Computed values

We ran r²SCAN on CaSiH$_6$ (R$\bar{3}$m, rhombohedral) (temperature: 600, doping: 21) and found that its best-axis power factor S²σ at optimal electron doping at 600 K for a relaxation time of 10 fs is 9.1 μW/(cm K²), its hole conductivity effective mass at p = 10²¹ cm⁻³ and 600 K is 0.89 mₑ, its Fermi surface complexity factor at a hole concentration of 10²¹ cm⁻³ and 600 K is 6.1 and its best-axis power factor S²σ at optimal hole doping at 600 K for a relaxation time of 10 fs is 118.2 μW/(cm K²).

When ThCu$_2$P$_2$ (P$\bar{3}$m1, trigonal) is calculated with r²SCAN, the best-axis power factor S²σ at optimal electron doping at 600 K for a relaxation time of 10 fs is 55.9 μW/(cm K²), the best-axis power factor S²σ at optimal hole doping at 600 K for a relaxation time of 10 fs is 57.4 μW/(cm K²), the inertial (conductivity) effective mass at 10²¹ electrons/cm³ and 600 K is 0.46 mₑ, the hole conductivity effective mass at p = 10²¹ cm⁻³ and 600 K is 0.66 mₑ and the dual-sign Seebeck coefficient at 600 K is 57 uV/K.

We ran r²SCAN on SrSnH6 (R-3m) (temperature: 600, doping: 21) and found that its best-axis power factor S²σ at optimal electron doping at 600 K for a relaxation time of 10 fs is 7.1 μW/(cm K²), its hole conductivity effective mass at p = 10²¹ cm⁻³ and 600 K is 1.01 mₑ, its Fermi surface complexity factor at a hole concentration of 10²¹ cm⁻³ and 600 K is 8.6 and its best-axis power factor S²σ at optimal hole doping at 600 K for a relaxation time of 10 fs is 151.3 μW/(cm K²).